First-principles data

K2PbNp3S8 (space group #160) | r2SCAN+rVV10 | maximum spin moment within an atomic sphere: 2.91 μ_B